DFT results

1. Ga8Se7S [P1]: r²SCAN+D3(BJ) calculated largest energy gap near the Fermi level 1.276 eV, calculated HOMO-LUMO gap 1.276 eV
2. In2O3 [R3m, #160], neutral O monovacancy (site 2 of 3), 35-atom host supercell: DFT-r2SCAN calculated largest energy gap near the Fermi level 1.118 eV, calculated HOMO-LUMO gap 1.118 eV [observed: In2O3 (Ia-3): optical gap 3.75 eV (direct, undoped)]